Relaxed structures from a DFT study of a free-standing (110) film of 8 cation layers cut from cubic (Fm-3m) HfO2; with 2 H2O taken up on each face per 36 Å² cell

They can include metastable forms, forms that only their symmetry keeps from distorting, and reference structures, such as a clean host or a free molecule. Many lattices were held, and may come from another functional. Learned potentials proposed many of the starting structures, and made any amorphous part.

A film (8 H, 16 Hf and 36 O atoms), relaxed in r2SCAN+rVV10:
60
Lattice="5.0398 0 0 0 7.1274 0 0 0 31.8" pbc="T T F"
H 0.393 0.216 6.983
H 0.079 3.66 7.028
H 4.789 2.175 7.57
O 4.552 3.184 7.643
O 0.093 0.729 7.735
H 1.873 2.198 8.638
O 1.707 2.806 9.364
O 3.64 5.467 9.362
O 1.053 5.393 9.54
Hf 4.889 7.07 9.662
Hf 4.841 3.801 9.771
O 4.123 1.837 10.064
O 1.635 0.388 10.623
Hf 2.362 5.56 11.101
Hf 2.413 2.107 11.309
O 1.094 3.75 11.515
O 3.63 3.924 11.501
O 4.116 6.689 11.561
O 3.659 1.799 12.976
O 1.659 6.091 12.983
O 1.148 1.662 13.084
Hf 4.921 3.47 13.237
Hf 4.906 0.025 13.37
O 4.205 5.241 13.883
O 1.7 3.77 14.292
Hf 2.389 1.864 14.819
Hf 2.384 5.556 14.928
O 3.65 0.213 15.098
O 1.121 0.108 15.2
O 4.243 2.878 15.161
O 3.642 5.192 16.604
O 1.725 2.421 16.651
O 1.129 5.087 16.708
Hf 4.905 6.872 16.875
Hf 4.907 3.436 16.994
O 4.221 1.529 17.517
O 1.686 0.061 17.925
Hf 2.386 5.273 18.431
Hf 2.408 1.831 18.578
O 3.667 3.64 18.726
O 1.132 3.497 18.831
O 4.178 6.333 18.821
O 1.602 5.739 20.238
O 1.128 1.369 20.314
O 3.642 1.56 20.298
Hf 4.949 3.195 20.509
Hf 4.894 6.861 20.691
O 4.169 4.902 21.201
O 1.628 3.464 21.693
Hf 2.342 1.49 22.041
Hf 2.369 5.361 22.145
O 3.585 7.031 22.244
O 1.122 6.964 22.441
O 4.204 2.516 22.552
H 4.123 3.277 23.144
O 2.595 4.532 24.038
H 0.818 2.006 24.096
O 1.787 2.074 24.106
H 2.023 3.058 24.208
H 2.821 5.044 24.817

A film (8 H, 16 Hf and 36 O atoms), relaxed in r2SCAN+rVV10:
60
Lattice="5.0398 0 0 0 7.1274 0 0 0 31.8" pbc="T T F"
H 0.322 0.278 6.984
H 4.569 2.264 7.599
O 4.332 3.247 7.702
H 3.363 3.313 7.725
O 0.104 0.791 7.765
H 1.638 2.044 8.658
O 1.722 2.807 9.246
O 3.682 5.487 9.361
O 1.105 5.419 9.559
Hf 4.928 7.089 9.659
Hf 4.901 3.834 9.762
O 4.191 1.859 10.114
O 1.688 0.422 10.604
Hf 2.415 5.59 11.112
Hf 2.471 2.129 11.295
O 1.164 3.763 11.503
O 3.689 3.955 11.49
O 4.163 6.711 11.565
O 3.694 1.827 12.971
O 1.7 6.118 12.981
O 1.189 1.685 13.078
Hf 4.971 3.493 13.225
Hf 4.948 0.052 13.371
O 4.25 5.263 13.879
O 1.744 3.795 14.287
Hf 2.431 1.889 14.812
Hf 2.429 5.579 14.927
O 3.693 0.238 15.095
O 1.166 0.133 15.197
O 4.289 2.902 15.152
O 1.77 2.448 16.645
O 3.686 5.217 16.6
O 1.174 5.112 16.704
Hf 4.949 6.897 16.872
Hf 4.95 3.46 16.986
O 4.265 1.554 17.512
O 1.729 0.086 17.921
Hf 2.429 5.298 18.428
Hf 2.451 1.856 18.573
O 3.71 3.665 18.72
O 1.174 3.522 18.825
O 4.22 6.359 18.817
O 1.642 5.764 20.233
O 1.17 1.394 20.308
O 3.685 1.586 20.293
Hf 4.992 3.221 20.503
Hf 4.935 6.888 20.687
O 4.21 4.928 21.196
O 1.671 3.49 21.686
Hf 2.383 1.516 22.035
Hf 2.409 5.388 22.139
O 3.626 7.057 22.24
O 1.162 6.991 22.435
O 4.244 2.543 22.549
H 4.163 3.305 23.139
O 2.618 4.56 24.034
H 0.849 2.031 24.08
O 1.818 2.101 24.097
H 2.051 3.086 24.2
H 2.834 5.074 24.816

A film (8 H, 16 Hf and 36 O atoms), relaxed in r2SCAN+rVV10:
60
Lattice="5.0398 0 0 0 7.1274 0 0 0 31.9" pbc="T T F"
H 0.635 3.331 6.979
H 3.627 0.272 7.636
H 4.834 1.32 7.555
O 4.595 0.339 7.653
O 0.385 2.81 7.744
H 1.853 1.547 8.64
O 1.917 0.802 9.254
O 3.889 5.232 9.326
Hf 0.079 3.633 9.63
O 1.304 5.305 9.577
Hf 0.07 6.91 9.742
O 4.343 1.739 10.018
O 1.78 3.167 10.717
Hf 2.62 5.149 11.099
Hf 2.731 1.506 11.316
O 3.893 6.762 11.431
O 4.258 3.911 11.52
O 1.364 7.048 11.526
O 3.992 1.694 12.941
O 1.835 4.754 12.953
Hf 0.147 0.085 13.235
O 1.472 1.904 13.27
Hf 0.151 3.52 13.295
O 4.382 5.417 13.685
O 1.584 6.926 14.686
Hf 2.733 5.268 14.844
O 3.897 3.301 14.879
Hf 2.539 1.726 15.089
O 4.015 0.268 15.171
O 1.352 3.733 15.255
O 1.167 1.616 16.644
O 3.544 5.081 16.729
Hf 5.02 3.623 16.811
O 3.662 2.048 17.021
Hf 4.827 0.081 17.056
O 0.935 5.55 17.215
O 3.177 7.06 18.214
Hf 2.369 1.828 18.604
O 1.048 3.445 18.63
Hf 2.373 5.264 18.665
O 0.684 0.596 18.947
O 3.568 3.655 18.959
O 3.3 1.438 20.38
O 1.155 5.429 20.374
O 3.666 5.714 20.469
Hf 4.828 3.844 20.585
Hf 4.939 0.2 20.801
O 0.738 2.183 21.184
O 3.216 3.611 21.882
Hf 2.449 5.567 22.158
O 1.215 0.045 22.323
Hf 2.44 1.717 22.27
O 3.671 0.118 22.574
O 0.601 4.548 22.645
H 0.665 3.804 23.26
O 2.135 2.541 24.156
O 2.962 5.012 24.248
H 2.724 4.031 24.345
H 3.93 5.08 24.265
H 1.885 2.02 24.921
